Computed values

Q: What does HSE06 hybrid DFT give for missing N atom near the interface of a Si<sub>3</sub>N<sub>4</sub> film on Si(111) (a-Si<sub>3</sub>N<sub>4</sub> side, 2.4 Å from interface 1, site with 3 Si nearest neighbors) (remark: one site in one model; one charge is only metastable; this method missed its lab check; includes rebonding)?
A: The vertical charge transition level above the Si VBM (charge 0 → +1) is -0.14 eV, the relaxation energy after the vertical transition from charge 0 to +1 is 2.79 eV and the ΔQ = (Σ m<sub>i</sub> ΔR_i²)^½ between charge states +1 and 0 is 5.6 amu^½ Å.

Q: What does HSE06 hybrid DFT give for H_i in the interfacial region of SiO<sub>2</sub> on Si(111) (0.1 Å deep in the amorphous SiO<sub>2</sub> measured from interface #1, number of Si bonds 2 for charge +1 e and 1 for charge -1 e) (remark: one site in one model; a metastable level; this method missed its lab check; includes rebonding)?
A: The vertical charge transition level above the Si VBM (charge 0 → +1) is -0.13 eV, the relaxation energy after the vertical transition from charge 0 to +1 is 0.84 eV and the ΔQ = (Σ m<sub>i</sub> ΔR_i²)^½ between charge states +1 and 0 is 4.7 amu^½ Å.

Q: What does HSE06 hybrid DFT give for missing O atom near the interface of a HfSiO<sub>4</sub> film on Si(001) (1.2 Å on the HfSiO<sub>4</sub> side of interface 2, the lower Si(001)/HfSiO<sub>4</sub> interface, site bonded to 1 Hf, 1 Si) (remark: one site in one model; a metastable level; not converged with the cell's size; a lower structure may be missing; this method missed its lab check; includes rebonding)?
A: The vertical charge transition level above the Si VBM (charge +2 → +1) is 0.63 eV, the relaxation energy after the vertical transition from charge +2 to +1 is 0.61 eV and the ΔQ = (Σ m<sub>i</sub> ΔR_i²)^½ between charge states +2 and +1 is 14.3 amu^½ Å.

Q: What does HSE06 hybrid DFT give for interstitial O near the interface of Al2O3 on Si(001) (0.6 Å into the Si from interface 2, the lower (001) face of Si against Al2O3, bonded to 2 Si at charge 0, bonded to 2 Al at charge -2) (remark: one site in one model; a metastable level; not converged with the cell's size; its depth differs with its charge; this method missed its lab check; includes rebonding)?
A: The vertical charge transition level above the Si VBM (charge -1 → -2) is 1.08 eV, the relaxation energy after the vertical transition from charge -1 to -2 is 0.51 eV and the ΔQ = (Σ m<sub>i</sub> ΔR_i²)^½ between charge states -1 and -2 is 13.6 amu^½ Å.

Q: What does HSE06 hybrid DFT give for O_i in the interfacial region of HfO<sub>2</sub> on Si(001) (0.6 Å into the Si from interface 2, lower (001) face of Si against HfO<sub>2</sub>, bonded to 2 Si at charge +2 and to 2 Si at charge 0) (remark: one site in one model; a metastable level; this method missed its lab check; includes rebonding)?
A: The vertical charge transition level above the Si VBM (charge +1 → +2) is 0.02 eV, the relaxation energy after the vertical transition from charge +1 to +2 is 1.05 eV and the ΔQ = (Σ m<sub>i</sub> ΔR_i²)^½ between charge states +2 and +1 is 6.5 amu^½ Å.